Computed values

(100) Mn5O8 surface (space group C2/m) by r²SCAN -> γ_surf 0.8 J/m2
(001) Pt5Se4 surface (space group P21/c) by r²SCAN -> γ_surf 0.5 J/m2
K8Ag8Bi7RhCl40 (space group P-1), (010) surface by r²SCAN -> γ_surf 0.2 J/m2
(010) HfTiRe surface (space group Imma) by r²SCAN -> γ_surf 2.6 J/m2
(100) Al4SbP3 surface (space group Amm2) by r2SCAN+rVV10 -> γ_surf 0.9 J/m2
Hf4GaN2 (space group Cmcm), (130) surface by r²SCAN -> γ_surf 1.7 J/m2
(111) LaAg surface (space group Pm-3m) by LDA -> γ_surf 1.1 J/m2
(-111) SrCa7Zn24O32 surface (space group P1) by r²SCAN -> γ_surf 0.8 J/m2
(20-23) Ni2HfSb surface (space group P63/mmc), ISPIN = 1 by r²SCAN -> γ_surf 1.8 J/m2
(101) CuAlSiTe4 surface (space group I-4) by r2SCAN+rVV10 (remark: may be polar) -> γ_surf 0.6 J/m2
(40-1) Nd2NI3 surface (space group C2/m) by r2SCAN+rVV10 -> γ_surf 0.2 J/m2
(001) CaNbPd6 surface (space group P4/mmm) by r²SCAN -> γ_surf 1.3 J/m2
(012) beta′-MoO3 surface by r2SCAN+U+rVV10 -> γ_surf 0.6 J/m2
(001) PtCr2O8 surface (space group C2/m), ISPIN = 1 by r2SCAN+D4 -> γ_surf 0.1 J/m2
(310) RaZrO3 surface (space group Pm-3m) by r²SCAN -> γ_surf 1.3 J/m2
(001) Zn2GeSe4 surface (space group I-4) by r²SCAN -> γ_surf 0.5 J/m2